{"compound": "PtCo2V3", "space_group": "P4/mmm, no. 123", "method": "GGA-PBEsol", "bulk modulus B [GPa]": 257}